Compound; Case; Method; Remark; d33 [pm/V]; d31 [pm/V]; d15 [pm/V]; Thin-film piezoelectric coefficient d33,f along c, substrate-clamped [pm/V]
Mg-Zr co-doped wurtzite AlN with 8.33% Mg and 8.33% Zr on the cation sites; unstressed single-domain crystal, disorder represented by a single Al40Mg4Zr4N48 quasirandom cell; DFT (r2SCAN); the same calculation in r2SCAN+rVV10 missed its lab check; 8.6; -3.3; -2.9; 6.10